According to LAK, Sb substituting for Si (next to 3 Ge and 1 Si) in Si5Ge3 [P-43m] (10% Sb) has a calculated widest DOS gap near the Fermi level E_F of 0.711 eV and a calculated occupied-unoccupied gap of 0.000 eV.